Task: estimate the r2SCAN result for AuGa3In [P21/m].
Answer: energy of formation -0.05 eV per atom